DFT results

## orthorhombic uranium tungsten carbide (UWC₂) [Pnma]
r2SCAN results
bulk modulus: 254 GPa

## monoclinic NiCdGe₂O₆ [C2/c]
r2SCAN results
largest atomic moment: 1.67 μB
magnetisation: 0.00 T
lead of parallel spins over the best other order: -4 meV per magnetic atom